r²SCAN predicts that LaY2Ag2 (space group Cmcm) has a width of hyperbolic range of 0.00 eV and a mean interband ε2 from 800 to 2500 nm of 37.
r²SCAN gives Pt2UGe2 (space group P4/nmm, tetragonal) a largest spin moment within a sphere of 2.57 μB.